Q: What does DD-PBE0 on HSE06 geometries give for the O_i defect in cubic yttrium oxide (charge +1, spin 1/2, about C1 symmetry, nucleus: O with 1 O at 1.32 Å and 3 Y at 2.31 to 2.60 Å, 1.32 Å from the atom with the most spin)?
A: The ¹⁷O Fermi contact term is -33.1 MHz, the A_dip(¹⁷O) (A∥ = A_iso + 2A_dip) is -70.0 MHz and the Voronoi spin population of the atom is 0.389 electrons.

Task: estimate the HSE06 hybrid DFT result for a vacancy of Ge in rutile GeO2 (P42/mnm) (charge 0, spin 1, about Cs symmetry, nucleus: O with 3 Ge at 1.85 to 1.94 Å, 3.7 Å from the atom with the most spin, mean of 2 alike) (remark: a lower, rearranged state exists; the state is in doubt; the ground state is unsure).
Answer: ¹⁷O Fermi contact term -1.95 MHz, A_dip(¹⁷O) (A∥ = A_iso + 2A_dip) -1.32 MHz, ¹⁷O CQ 7.79 MHz, asymmetry parameter of the electric-field-gradient (EFG) tensor 0.19, Voronoi spin population of the atom 0.012 electrons and s contribution to the site's PAW-sphere spin magnetisation 0.001 electrons

Q: What does PBEsol on HSE06 geometries give for Mg_Ga–H_i in monoclinic gallium oxide (charge +1, spin 1/2, on the Ga site with 6 O at a mean 2.00 Å, about C1 symmetry, nucleus: O with 2 Ga at 1.92 to 2.11 Å and 1 Mg at 2.13 Å, with the most spin)?
A: The ¹⁷O Fermi contact term is -22.1 MHz, the A_dip(¹⁷O) (A∥ = A_iso + 2A_dip) is -78.7 MHz, the ¹⁷O CQ is -6.51 MHz and the Voronoi spin population of the atom is 0.540 electrons.

Q: What does HSE06 hybrid DFT give for V_O–V_Zn in zinc oxide (charge +1, spin 1/2, about C1 symmetry, nucleus: O with 3 Zn at 1.89 to 1.90 Å, 3.5 Å from the atom with the most spin)?
A: The ¹⁷O Fermi contact term is -3.49 MHz, the A_dip(¹⁷O) (A∥ = A_iso + 2A_dip) is -3.48 MHz, the ¹⁷O CQ is 3.22 MHz, the asymmetry parameter of the electric-field-gradient (EFG) tensor is 0.05, the Voronoi spin population of the atom is 0.019 electrons and the s contribution to the site's PAW-sphere spin magnetisation is 0.001 electrons.

Task: estimate the HSE06 hybrid DFT result for Si on Hf's site in monoclinic HfO2 (P21/c) (charge -1, spin 1/2, about C1 symmetry, nucleus: O with 1 Si at 1.67 Å and 2 Hf at 2.11 to 2.19 Å, 1.67 Å from the atom with the most spin).
Answer: ¹⁷O Fermi contact term -63.6 MHz, A_dip(¹⁷O) (A∥ = A_iso + 2A_dip) -8.64 MHz, ¹⁷O CQ -3.36 MHz, asymmetry parameter of the electric-field-gradient (EFG) tensor 0.57, Voronoi spin population of the atom 0.053 electrons and s contribution to the site's PAW-sphere spin magnetisation 0.007 electrons

Q: What does r2SCAN on HSE06 geometries give for H_i–H_i in alpha-alumina (R-3c) (charge +1, spin 1/2, about C1 symmetry, nucleus: O with 4 Al at 1.86 to 2.00 Å and 2 H at 1.99 to 2.12 Å, 2.12 Å from the atom with the most spin) (remark: this charge is never the stable one; in a test radical the isotropic part was over 25% off the all-electron value)?
A: The ¹⁷O Fermi contact term is -30.3 MHz and the A_dip(¹⁷O) (A∥ = A_iso + 2A_dip) is -9.76 MHz.

Q: What does DD-PBE0 on HSE06 geometries give for C on Si's site next to C on Si's site in α-quartz SiO2 (P3221) (charge +1, spin 1/2, about C1 symmetry, nucleus: O with 1 Si at 1.66 Å, with the most spin)?
A: The ¹⁷O Fermi contact term is -47.7 MHz, the A_dip(¹⁷O) (A∥ = A_iso + 2A_dip) is -137 MHz, the ¹⁷O CQ is -16.2 MHz and the Voronoi spin population of the atom is 0.955 electrons.

Q: What does r2SCAN on HSE06 geometries give for interstitial H in rutile TiO2 (P42/mnm) (charge 0, spin 1/2, about C1 symmetry, nucleus: O with 3 Ti at 1.88 to 2.02 Å, 2.02 Å from the atom with the most spin) (remark: in a test radical the isotropic part was over 25% off the all-electron value)?
A: The ¹⁷O Fermi contact term is 5.00 MHz and the A_dip(¹⁷O) (A∥ = A_iso + 2A_dip) is -2.53 MHz.

Task: estimate the DD-PBE0 on HSE06 geometries result for the Fe_Sn defect in rutile tin dioxide (P42/mnm) (charge 0, spin 2, about D2h symmetry, nucleus: O with 2 Sn at 2.03 to 2.04 Å and 1 Fe at 2.06 Å, 2.06 Å from the atom with the most spin, mean of 2 alike).
Answer: ¹⁷O Fermi contact term -20.1 MHz, A_dip(¹⁷O) (A∥ = A_iso + 2A_dip) -3.33 MHz, ¹⁷O CQ 6.27 MHz and Voronoi spin population of the atom 0.106 electrons

Task: estimate the DD-PBE0 on HSE06 geometries result for a vacancy of O next to a vacancy of O in MgO (Fm-3m) (charge +1, spin 1/2, about D2h symmetry, nucleus: O with 6 Mg at 2.09 to 2.12 Å, 3.7 Å from the atom with the most spin, mean of 4 alike).
Answer: ¹⁷O Fermi contact term 8.99 MHz, A_dip(¹⁷O) (A∥ = A_iso + 2A_dip) -1.90 MHz, ¹⁷O CQ 0.14 MHz and Voronoi spin population of the atom 0.002 electrons

Q: What does r2SCAN on HSE06 geometries give for the Au_Ga defect in IGZO (P2/m) (Ga and Zn ordered in rows, charge +1, spin 1/2, about Cs symmetry, nucleus: O with 1 Ga at 1.85 Å, 1 Au at 1.99 Å and 1 Zn at 2.04 Å, 3.42 Å from the atom with the most spin, mean of 2 alike) (remark: in a test radical the isotropic part was over 25% off the all-electron value)?
A: The ¹⁷O Fermi contact term is -7.31 MHz and the A_dip(¹⁷O) (A∥ = A_iso + 2A_dip) is -10.1 MHz.

Q: What does DD-PBE0 on HSE06 geometries give for the V_In defect in bixbyite indium oxide (Ia-3) (charge +1, spin 1, on the In site with 6 O at a mean 2.19 Å, about C1 symmetry, nucleus: O with 1 O at 1.31 Å and 1 In at 2.47 Å, 3.66 Å from the atom with the most spin, mean of 2 alike) (remark: a lower, rearranged state exists; the state is in doubt)?
A: The ¹⁷O Fermi contact term is -23.0 MHz, the A_dip(¹⁷O) (A∥ = A_iso + 2A_dip) is -41.9 MHz and the Voronoi spin population of the atom is 0.478 electrons.

Task: estimate the HSE06 hybrid DFT result for the C_O defect in HZO (Pc) (polar orthorhombic phase, Hf and Zr in alternate (001) planes, charge +1, spin 1/2, on the O site with 2 Hf and 2 Zr at a mean 2.19 Å, about C1 symmetry, nucleus: O with 2 Zr at 2.04 to 2.27 Å and 1 Hf at 2.08 Å, 2.57 Å from the atom with the most spin) (remark: this charge is never the stable one).
Answer: ¹⁷O Fermi contact term -19.4 MHz, A_dip(¹⁷O) (A∥ = A_iso + 2A_dip) -6.13 MHz, ¹⁷O CQ 1.76 MHz, asymmetry parameter of the electric-field-gradient (EFG) tensor 0.25, Voronoi spin population of the atom 0.041 electrons and s contribution to the site's PAW-sphere spin magnetisation 0.002 electrons

Q: What does PBEsol on HSE06 geometries give for the Al_La defect in hexagonal lanthanum oxide (P-3m1) (charge +1, spin 1/2, about Cs symmetry, nucleus: O with 4 La at 2.38 to 2.44 Å, 2.96 Å from the atom with the most spin, mean of 2 alike)?
A: The ¹⁷O Fermi contact term is -1.71 MHz, the A_dip(¹⁷O) (A∥ = A_iso + 2A_dip) is -6.06 MHz, the ¹⁷O CQ is -0.85 MHz and the Voronoi spin population of the atom is 0.038 electrons.

Task: estimate the r2SCAN on HSE06 geometries result for O_C–V_Si in 4H-silicon carbide (4H polytype, charge +1, spin 3/2, on the hexagonal site of C and the quasi-cubic site of Si, about Cs symmetry, nucleus: O with 3 Si at 1.84 Å, part of the defect, 3.52 Å from the atom with the most spin) (remark: a state with opposed spins is lower; not HSE06's ground state; in a test radical the isotropic part was over 25% off the all-electron value).
Answer: ¹⁷O Fermi contact term -1.29 MHz and A_dip(¹⁷O) (A∥ = A_iso + 2A_dip) -0.83 MHz